DFT-r2SCAN predicts that Ti3O3N2 in Cmcm, no. 63 has a modulus of elasticity in shear of 92 GPa and a Young's modulus (Y) of 238 GPa.
DFT-r2SCAN predicts that Rh5Pt2 in I4/mmm, no. 139 has a modulus of elasticity in shear of 125 GPa and a Young's modulus (Y) of 328 GPa.
r2SCAN+rVV10 gives Bi2In3GaS9 in P2_1/m, no. 11 (spin polarization neglected) a modulus of elasticity in shear of 21 GPa and a Young's modulus (Y) of 52.2 GPa.
r2SCAN+rVV10 predicts that Zr3TaSi2 in Fmm2, no. 42 has a modulus of elasticity in shear of 112 GPa and a Young's modulus (Y) of 271 GPa.